First-principles data

According to HSEsol, C6Cr3Nb2VW2 (No. 6) (remark: doubtful: it includes the strain energy of another functional's geometry) has an energy of mixing from WNbV2C3 and WNbCr2C3 in the R3m structure of 93.81 meV/atom.
At the HSEsol level, C6CrNb2V3W2 (No. 6) (remark: doubtful: it includes the strain energy of another functional's geometry) shows an energy of mixing from WNbV2C3 and WNbCr2C3 in the R3m structure of 9.093 meV/atom.